Computed values

Task: estimate the r2SCAN + one-dimensional multiphonon theory with HSE06 coupling result for Ni on Hf's site in HfSiO4 (I41/amd) (net spin 3 μB at charge +1 and 2 μB at charge 0) (remark: the spin is unsure; from an extrapolated curve; such values missed their lab check badly, and real capture can be far faster).
Answer: direct multiphonon capture cross-section at 300 K (hole capture at charge 0) 3.4e-16 cm²

Task: estimate the LAK on r2SCAN geometries result for Zn-doped InAlP2 (P-4m2, 3.12% of In sites substituted, 3.4×10²⁰ cm⁻³) (ordered alloy, periodic array of neutral dopants, at the undoped r2SCAN lattice, no spin-orbit coupling) (remark: not checked against measurements).
Answer: Fermi level below the valence band edge (undoped host with as many holes in jellium) 0.141 eV